gaseous NiCl2(cod), name: dichloro(1,5-cyclooctadiene)nickel | G0W0@ωB97X-D3(BJ)//ωB97X-D3(BJ) (remark: not checked against measurements) | binding energy of occupied level 25 (counted from the highest, with levels of like energy grouped) 14.1 eV | binding energy of occupied level 26 (counted from the highest, with levels of like energy grouped) 14.3 eV | binding energy of occupied level 27 (counted from the highest, with levels of like energy grouped) 14.5 eV | binding energy of occupied level 28 (counted from the highest, with levels of like energy grouped) 14.8 eV | binding energy of occupied level 29 (counted from the highest, with levels of like energy grouped) 15.0 eV | binding energy of occupied level 30 (counted from the highest, with levels of like energy grouped) 15.1 eV
Sn on Ga's site with added H near the interface of amorphous HfO2 on amorphous InGaZnO4, 1.2 Å into the amorphous InGaZnO4 from interface 1 | HSE (remark: one site in one model; a metastable level; the glass itself may hold the carrier; includes a wider rearrangement of the stack; this method missed its lab check) | transition level above valence band of amorphous InGaZnO4 (+1/0) 2.22 eV
gaseous SiCl(NCO), name: chloro(isocyanato)silicon | G0W0@ωB97X-D3(BJ)//ωB97X-D3(BJ) | binding energy of occupied level 1 (counted from the highest, with levels of like energy grouped) 10.0 eV | binding energy of occupied level 2 (counted from the highest, with levels of like energy grouped) 11.9 eV | binding energy of occupied level 3 (counted from the highest, with levels of like energy grouped) 11.9 eV | binding energy of occupied level 4 (counted from the highest, with levels of like energy grouped) 12.8 eV | binding energy of occupied level 5 (counted from the highest, with levels of like energy grouped) 13.0 eV | binding energy of occupied level 6 (counted from the highest, with levels of like energy grouped) 15.0 eV
AlN [F-43m], (100) surface, 19.7 Å slab, relaxed in the 1×1 cell, cut between atomic planes 1.09 Å apart, with N outermost on one side and Al on the other, on the side cut with Al outermost, for the outermost Al atom | r²SCAN (remark: may depend on the slab's thickness) | outward displacement from the bulk site 0.01 Å | lateral displacement from the bulk site 0.00 Å | Bader charge 1.26 e | shortest Al-N distance 1.901 Å | atomic magnetic moment 0.09 μB
a-InGaO (In:Ga = 1:5), O atom (bonded to 1 In and 2 Ga at 1.85 to 2.14 Å), quenched, defect-free, sample ID 3 | r²SCAN (remark: such values missed their lab check; a learned potential made the glass) | quadrupole coupling C_Q of ¹⁷O 5.50 MHz | field-gradient asymmetry η 0.30
clean Ir(111), C atom (bonded to N and 3 C; one of 2 alike) of intact adsorbed W(NtBu)2(NMe2)2, adsorbed at a surface density of 0.63 × 10¹⁴ per cm² | r2SCAN ΔSCF on r2SCAN+rVV10 geometries (remark: not checked against measurements; a charge-transfer final state, so the main line may lie higher) | core-level C 1s binding-energy shift (relative to C bonded to N and 3 C in gaseous W(NtBu)2(NMe2)2, after adding the adsorbate-free surface's work function) 0.67 eV | final-state (screening) part of the C 1s shift (relative to C bonded to N and 3 C in gaseous W(NtBu)2(NMe2)2, after adding the adsorbate-free surface's work function) -1.32 eV
a-InGaO (In:Ga = 2:1), O atom (bonded to 1 In and 2 Ga; 2.69 Å from the defect) at interstitial H (charge +1; as a hydroxyl; nearest metals Ga at 2.4 Å, Ga at 2.4 Å, Ga at 2.4 Å, In at 2.8 Å and In at 2.9 Å) | r²SCAN (remark: not checked against measurements; a learned potential made the glass; without the cell's charged background, about 0.2 eV higher per unit of positive charge; with the core hole its sign may differ) | initial-state O 1s binding-energy shift (relative to its element's mean in the defect-free film) -0.09 eV | initial-state O 1s binding-energy shift (relative to the same atom without the defect) 0.10 eV
near-interfacial In_i defect in an a-HfO2/a-In3GaZn2O8 stack, 0.7 Å into amorphous In3GaZn2O8 from interface 1, bonded to 5 O at charge +3 and to 1 Hf + 3 O + 1 Zn at charge +1 | r²SCAN (remark: one site in one model; the same calculation in HSE06 missed its lab check) | effective correlation energy U (charge +2) -0.85 eV
amorphous InGaZnO4, reaction Zn-O + NH3 → Zn-NH2 + H-O of one molecule with one Zn-O bond, at one 2.01 Å bond picked as typical, with the attacked Zn bonded to 4 O, and the leaving O to 2 Zn and 2 In at angles of 107°, 118° and 127° to the bond, with the molecule beside it, before it reacts | r2SCAN+rVV10 (remark: a learned potential made the glass; other bonds change too) | Bader charge of the attacked Zn 1.27 e | Bader charge of the leaving O -1.27 e | Bader charge of the molecule's N -1.38 e | Bader charge of the transferred H 0.56 e
the reaction SiH3CH3* → CH3* + SiH3* on Ni-terminated δ-Ni2Si(100) (axes b < a < c) precovered with 2.9 CH2CHCH2 per nm², 1.05 nm² cell | harmonic transition-state theory on optB88-vdW//rev-vdW-DF2 (remark: the same calculation in rev-vdW-DF2 missed its lab check on clean surfaces' barriers; the layer rearranges into a higher form than its reference, and a lower one may exist; the barrier may be too high, as the path starts above the reactants' lowest state; an earlier saddle may be higher) | log10 of the forward rate constant in s⁻¹ (200 °C) -1.0 | log10 of the forward rate constant in s⁻¹ (300 °C) 1.4 | log10 of the forward rate constant in s⁻¹ (400 °C) 3.0 | log10 of the backward rate constant in s⁻¹ (300 °C, per site at unit coverages) 5.3
monolayer of SnS-type SnSiTe2 whose upper sublayer holds Si and Te and whose lower sublayer holds Sn and Te, relaxed from a polar start | r²SCAN (remark: not checked against measurements; another form is lower than the polar one) | lattice constant along the armchair axis 4.874 Å | lattice constant along the zigzag axis 4.195 Å | thickness between its outer atomic planes 2.84 Å | polar displacement of the metals along the armchair axis 0.507 Å | electrostatic potential step (vacuum above minus below) -0.564 V
Ru(acac)(CO)2 adsorbed on Al/Ru-terminated RuAl(110), acac: acetylacetonate | RPBE//rev-vdW-DF2 (remark: the same calculation in rev-vdW-DF2 missed its lab check) | formation energy (against Ru(s), CH4(g), H2O(g) and H2(g)) 9.34 eV
wurtzite Al0.86B0.14N(0001) sandwiched between short-circuited N-terminated WN(0001) electrodes, 8 cation planes thick, ordered alloy with zigzag chains of the rarer cation, NiAs-type WN strained to fit the film, abrupt single-domain model, at the interface that the polarization points away from | r2SCAN+rVV10 (remark: not checked against measurements; the electrode is strained by up to 5.5%; an electrode reconstructed) | distance from the film's outermost cations to the electrode's first plane 2.04 Å | buckling of the electrode's first plane 0.19 Å | Bader charge of the nearer half of the electrode -2.85 e/nm² | mean Bader charge of the film's outermost N -1.64 e | greatest height of the film's N beyond its outermost cations 0.63 Å
Al3Ir [P63/mmc], freestanding 1.2-nm-thick (10-10)-oriented thin film, 10 atomic layers, symmetric Al termination | r²SCAN (remark: partly reconstructed from the ideal cut) | relaxed interlayer spacing (layers 1 and 2 from the top) 1.247 Å | relaxed interlayer spacing (layers 2 and 3 from the top) 1.210 Å | relaxed interlayer spacing (layers 3 and 4 from the top) 1.283 Å
zircon (ZrSiO4), fluorine-vacancy pair (F_{O}–Va_{Zr}), charge 0, spin 1/2, about C1 symmetry, nucleus: O with 1 Si at 1.63 Å and 2 Zr at 2.13 to 2.29 Å, 2.84 Å from the atom with the most spin | r2SCAN on HSE06 geometries (remark: this charge is never the stable one) | net spin on the atom (in its Voronoi cell) 0.027 electrons
interstitial fluorine in amorphous In2O3, at a site where it rests at charge -1 as a fluoride ion, with F bonded to In at 2.20 Å, In at 2.27 Å, In at 2.45 Å, In at 2.48 Å, Fermi level at the conduction band minimum, against ½F2 | r²SCAN (remark: a learned potential made the glass; not checked against measurements; one site in one model) | formation energy (charge -1) -2.55 eV
bare W(100), one impact of a neutral 25 eV He atom, incident along the normal, on a line that passes 1.45 Å from W at the top and 1.70 Å from W at the top, slab at 0 K, depths below the host's highest atom, negative above it | r2SCAN molecular dynamics (remark: one trajectory, not a mean) | distance from the projectile to its nearest atom (at 0.4 fs) 3.49 Å | distance from the projectile to its nearest atom (at 2.3 fs) 2.91 Å | distance from the projectile to its nearest atom (at 4.1 fs) 2.37 Å | distance from the projectile to its nearest atom (at 6 fs) 1.90 Å | distance from the projectile to its nearest atom (at 8 fs) 1.57 Å | distance from the projectile to its nearest atom (at 10.1 fs) 1.51 Å
α-cristobalite SiO2(101) with 4.9 single silanols per nm², band of the O-H stretch of hydrogen-bonded OH bonded to Si (the lower in wavenumber of 2 such; one mode per cell) at the reacting site before the step Zr-O-H* + HfCl4 → Zr-O-HfCl3* + HCl (earlier: ZrCl4 binds at O-H and loses Cl as HCl, then H2O replaces the grafted group's Cl with OH, releasing HCl (three times)), 1.6 nm² cell | r2SCAN+rVV10 | mean length of the stretching bonds 0.984 Å | Cartesian force constant between the bond's two atoms (along the bond) 39.1 eV/Å² | hydrogen-bond length from H to O 1.77 Å
monoclinic zirconium dioxide, germanium-silicon pair (Ge_{Zr}–Si_{Zr}), defect charge +1, C1 point symmetry | r²SCAN | mean distance from Si to 4 O neighbours (for the defect's Si) 1.658 Å | net spin moment 1 μB
monolayer AgGaP2S6 in the CuInP2S6 structure, relaxed from a polar start | DFT-LDA (remark: the same calculation in r2SCAN+rVV10 missed its lab check; it has no polar well) | height of the mobile cation above the layer's middle 0.000 Å
aqueous H2O2/F⁻ oxidation of the Si-C bond of the cluster SiF3-CH2SiH3, modelling SiC or SiCO, 3 extra waters included explicitly, relative to the preassociated etchant at 1 M, multistep oxidation path | ωB97M-V/C-PCM//B3LYP-D4 (remark: this method missed its lab check; the change with temperature is unreliable; probably too high, as this functional overestimates saddles with a long O-O bond) | log10 of the Eyring rate per bond in s⁻¹ (80 °C, 1 mol/L of preassociated etchant) -4.3
lone Bi adatom on stepped Ru(0001) at the B step (triangular microfacet) | r2SCAN+rVV10 (remark: this method missed its lab check on metal adatoms; the slab's magnetism may be an artefact) | adsorption energy at the step's foot, from the free atom (negative if bound) -4.852 eV
interstitial P in amorphous Hf41Si11N48, initial guess: largest voids, structure relaxed, mean across sites | RPBE on r2SCAN geometries (remark: the same calculation in r2SCAN missed its lab check; a learned potential made the glass; the electronic state varies in some hops; single hops understate the barrier to diffusion) | barrier of the easiest single hop 1.55 eV | solution energy at the easiest hop's saddle (against bulk P) 0.94 eV
β-Ga2O3 (010) surface without adsorbates, F atom (in F5W; bonded to W, and to Ga of the surface; F-W 2.06 Å, F-surface Ga 1.90 Å) of reacted WF6 (split into F5W (on Ga and O) and F (on Ga)), adsorbed at a surface density of 0.73 × 10¹⁴ per cm² | PBEsol ΔSCF on r2SCAN+rVV10 geometries (remark: not checked against measurements; the surface is metastable, as it has a lower form; other products may be lower) | core-level F 1s binding-energy shift (relative to F bonded to W in gaseous WF6) -2.05 eV
monoclinic hafnia [P21/c], tin-tin pair (Sn_{Hf}–Sn_{Hf}), charge -1, spin 1/2, about C1 symmetry, nucleus: O with 2 Hf at 2.01 to 2.10 Å and 1 Sn at 2.06 Å, 2.06 Å from the atom with the most spin | r2SCAN on HSE06 geometries (remark: this charge is never the stable one) | quadrupole coupling eQVzz/h of ¹⁷O -1.99 MHz | net spin on the atom (in its Voronoi cell) 0.058 electrons
thermal ALD of ZrSi2 on Si-terminated ZrSi2(021) (axes c < a < b) from ZrI4, then SiH4, doses: 10 Pa for 2 s then 100 Pa for 10 s, with 5 s purges | a mean-field microkinetic model on rev-vdW-DF2 (worse than guessing on published processes) (remark: this model missed its lab check; some by-products' volatility is assumed; self-limited growth) | net Si growth per cycle (300 °C) 0.38 atoms/nm² | net Zr growth per cycle (300 °C) 0.19 atoms/nm² | net Si growth per cycle (400 °C) 3.1 atoms/nm² | net Zr growth per cycle (400 °C) 1.5 atoms/nm²
diamond cubic silicon, gallium-tellurium pair (Ga_{Si}–Te_{Si}), charge 0, spin 1/2, about C3v symmetry, nucleus: Si with 4 Si at 2.35 to 2.36 Å, 5.77 Å from the atom with the most spin, mean of 3 alike | HSE (remark: the cell is far too small for this state; sensitive to the k-mesh; the isotropic part lacks core polarization) | principal ²⁹Si hyperfine value (smallest in size) -21.9 MHz | principal ²⁹Si hyperfine value (middle in size) -22.1 MHz | principal ²⁹Si hyperfine value (largest in size) -22.6 MHz
β-Si3N4(0001) with 6.0 NH2 and 6.0 NH per nm², band of the antisymmetric deformation of CH3 bonded to N (mixed with the antisymmetric deformation of CH3 bonded to C; 4 modes per cell) at the reacting site after the step N-H* + Mo(NtBu)2(NMe2)2 → N-Mo(NtBu)2(NMe2)* + HNMe2, 1.5 nm² cell | rev-vdW-DF2 (remark: not checked against measurements; the product may have lower forms) | infrared intensity (per cell, field normal to the surface) 6.3 km/mol
short-circuited NiAl(001)/Zn0.67Mg0.33O(0001)/NiAl(001) capacitor with a wurtzite film and Al-terminated electrodes, 8 cation planes thick, ordered alloy with zigzag chains of the rarer cation, CsCl-type NiAl strained to fit the film, single domain, at the interface that the polarization points toward | r2SCAN+rVV10 (remark: not checked against measurements; an interface reacted; the film reconstructed here) | distance from the film's outermost cations to the electrode's first plane 2.64 Å | buckling of the electrode's first plane 0.30 Å | Bader charge of the nearer half of the electrode 3.95 e/nm² | mean Bader charge of the film's outermost O -1.50 e | greatest height of the film's O beyond its outermost cations 1.57 Å
Pt solute atom at the [001] symmetric tilt Σ5 (310) grain boundary in face-centred cubic Rh, Rh substitutional site, 2.3 Å off the boundary plane, 1 solute/0.91 nm² | r²SCAN (remark: this method missed its lab check) | segregation energy from a substitutional site in bulk Rh (negative if bound) -0.02 eV
an extra Pt atom in amorphous HfO2, charge +1, Fermi level at mid-gap, mean over cells' lowest sites | r2SCAN+rVV10 on r2SCAN geometries (remark: not checked against measurements; a learned potential made the glass; the glass settled further in some cells) | solution energy (against bulk Pt) 2.66 eV | solution energy (against a free Pt atom) -3.45 eV
CH3NC(CH2)NCH3_ad → CH3NCNCH3_ad + CH2_ad on Cl-precovered CoSi2(111) (Si-term., 5.4 Cl_ad/nm²), slab cell with a surface area of 1.12 nm² | optB88-vdW//rev-vdW-DF2 (remark: the same calculation in rev-vdW-DF2 missed its lab check on clean surfaces' barriers; the surface itself rearranges; the layer rearranges into a lower form than its reference; the layer has a lower arrangement that the search missed; counts from the reactant's rearranged layer; the barrier may be too low, as DFT didn't follow the whole path) | activation barrier from the adsorbed reactant 1.02 eV | reverse activation barrier from the separately adsorbed products 1.05 eV